Calculated properties

r2SCAN+rVV10 predicts that a cubic Pt(111)/hexagonal InGaO₃(0001) junction has a shortest distance across of 2.01 Å and an interface dipole of -0.586 eV.